With PBE-D4, we obtain for SiO<sub>2</sub> (ATO, 295 K, 8 bar) (binary CF<sub>4</sub>/N<sub>2</sub>, y_CF<sub>4</sub> = 10%) a selectivity S of 27.3.